Simulation summary

DFT-PBE predicts that the Al-Rh compound AlRh in C2/m, #12 has an average volume per atom of 14 Å^3/atom. DFT-PBEsol predicts that Co9Cu5 in P3m1 (-0.8% biaxial strain in the (0001) plane) has a magnetic moment per atom of 1.0 Bohr magnetons per atom. DFT-PBE gives B20 AlPt an average volume per atom of 15 Å^3/atom. DFT-PBE gives Al3Ga2P2As3 in R3m, #160 an a of 3.991 Å, a cell length c of 48.91 Å, a density of 3.744 g/cc and an average nearest-neighbour interatomic distance of 2.428 Å. PET-OMAD-S+D3(BJ) (machine-learned potential) gives the scandium gallium arsenide ScGaAs2 in P3m1, #156 an average volume per atom of 24 Å^3/atom. DFT-PBE gives GaAl3B2P6 in Cm (-3% biaxial strain in the (100) plane) an a of 13.91 Å, a b-axis lattice constant of 3.505 Å, a cell length c of 8.502 Å, a density of 2.957 g/cc, an average nearest-neighbour interatomic distance of 2.129 Å and a shortest bond length from P to its first coordination sphere of 1.970 Å. DFT-PBE gives NbHfCSi in R3m, #160 an average volume per atom of 15 Å^3/atom. In experiments on YNbO4 (β-fergusonite, C2/c) at ambient pressure, the density is 5.57 g/cm³ (calculated from cell). DFT-PBEsol predicts that yttrium orthoniobate (YNbO4) in P-4m2, #115 (under 12 GPa pressure) has an a of 3.501 Å, a cell length c of 5.199 Å, a density of 6.404 g/cc, an average nearest-neighbour interatomic distance of 2.080 Å, a shortest bond length from O to its first coordination sphere of 2.011 Å and a longest O–neighbour distance in the first coordination sphere of 2.502 Å.